First-principles data

Crystal, Space group, Theory, Result
Ag3ScIn2Te6, I-42d, r²SCAN+rVV10, calculated Eg (direct) 1.26 eV
L12 MgPt₃ (221), -, r²SCAN+rVV10, γ_surf 2.14 J m⁻²